1. bare Mo(110), reaction Mo(CO)6 → Mo(CO)5* + CO* at a full inhibitor layer of 3-hexyne (bound by hexyne → C6H9* + ½ H2; 3.3 per nm²), 1.54 nm² cell, gas at 10 Pa: transition-state theory on r²SCAN+rVV10 (remark: not checked against measurements; an unconfirmed saddle; with estimated vibrations) log10 of the net turnover frequency in s⁻¹ at 150 °C, neglecting competing reactions -17.5, log10 of the net turnover frequency in s⁻¹ at 250 °C, neglecting competing reactions -14.9, log10 of the net turnover frequency in s⁻¹ at 350 °C, neglecting competing reactions -13.0
2. amorphous Al2O3 with 7.2 F per nm², tetrakis(dimethylamido)hafnium adsorbed on a full inhibitor layer of (dimethylamino)trimethylsilane (bound by SiMe3(NMe2) → SiMe3(NMe2)*; 0.9 per nm²), 1.11 nm² cell: optB88-vdW//r²SCAN+rVV10 (remark: not checked against measurements; crowded by its periodic images; includes a rearrangement of the surface; one patch of a glass that a learned potential made; the slab has a lower form) adsorption energy for molecular (undissociated) adsorption, negative if favourable -1.34 eV
3. bare Cu(111), reaction HfCl4 → HfCl3* + Cl* at a full inhibitor layer of 1,3-diisopropylimidazol-2-ylidene (bound by IiPr → IiPr*; 1.3 per nm²), 1.48 nm² cell, gas at 10 Pa: transition-state theory on rev-vdW-DF2//r²SCAN+rVV10 (remark: not checked against measurements; from a constrained structure, not a true saddle; the product can fall back, so it assumes a further step that takes 1 s; the top may be a constrained point on the way into the layer; with estimated vibrations) log10 of the net turnover frequency in s⁻¹ at 150 °C, neglecting competing reactions -5.8, log10 of the net turnover frequency in s⁻¹ at 250 °C, neglecting competing reactions -7.0, log10 of the net turnover frequency in s⁻¹ at 350 °C, neglecting competing reactions -7.8
4. hydroxylated m-ZrO<sub>2</sub>(-111) with 4.5 × 10¹⁴ bridging OH/cm², reaction O-H* + Zr(NMe2)4 → O-Zr(NMe2)3* + HNMe2 (Zr(NMe2)4 = tetrakis(dimethylamido)zirconium) at a full inhibitor layer of butanethiol (bound by BuSH + OH* → C4H9S* + H2O; 3.0 per nm²), 1.33 nm² surface unit cell: ωB97M-V//r²SCAN+rVV10 (remark: not checked against measurements; other bonds change too) ΔE<sub>r</sub> for forming the adsorbed products from the non-interacting reactants -1.55 eV, E(separated products) − E(separated reactants) -1.78 eV
5. bare Pt(111), reaction C6H17N2Si* + H2O → SiMe2(NMe2)2 + OH* at a full inhibitor layer of bis(dimethylamino)dimethylsilane (bound by SiMe2(NMe2)2 → SiC6H17N2* + ½ H2; 1.2 per nm²), 1.67 nm² cell, gas at 10 Pa: transition-state theory on r²SCAN+rVV10 (remark: this method missed its lab check on layers' densities and losses) log10 of the desorption rate constant of the gaseous product in s⁻¹ at 250 °C 5.8, log10 of the reaction probability at 250 °C -14.2
6. amorphous HfO<sub>2</sub> with 6.7 OH/nm², (cyclopentadienyl)indium adsorbed, 1.19 nm² surface unit cell: HSE06-D3(BJ)//r²SCAN+rVV10 (remark: not checked against measurements; one patch of a glass that a learned potential made) adsorption energy for molecular (undissociated) adsorption, negative if favourable -1.03 eV
7. TiN(111) covered by a complete O layer continuing the N sublattice, with H on one third of the O atoms, reaction Ru(cymene)(chd) → C16H21Ru* + H* (by C-H scission; Ru(cymene)(chd) = (1,3-cyclohexadiene)(p-cymene)ruthenium), cell footprint 0.93 nm², gas pressure set to 10 Pa: transition-state theory on rev-vdW-DF2//r²SCAN+rVV10 (remark: this method missed its lab check on sticking probabilities; crowded by its periodic images; the product can fall back, so it assumes a further step that takes 1 s; with estimated vibrations) log10 of the net turnover frequency in s⁻¹ at 150 °C, neglecting competing reactions -25.1, log10 of the net turnover frequency in s⁻¹ at 250 °C, neglecting competing reactions -23.2, log10 of the net turnover frequency in s⁻¹ at 350 °C, neglecting competing reactions -21.9, log10 of the net turnover frequency in s⁻¹ at 450 °C, neglecting competing reactions -21.0
8. 4H-SiC(0001) slab with every top-layer silicon atom terminated by one hydrogen atom, reaction Si-H* + Ru(dmbd)(CO)3 → Si-Ru(CO)3(dmbd·H)* (Ru(dmbd)(CO)3 = tricarbonyl(2,3-dimethylbutadiene)ruthenium), 0.98 nm² surface unit cell: HSE06-D3(BJ)//r²SCAN+rVV10 (remark: r2SCAN+rVV10 missed its lab check on barriers; on the hexagonally stacked one of this polytype's two terraces) activation barrier from the adsorbed state 2.13 eV, TS energy relative to separated reactants 1.55 eV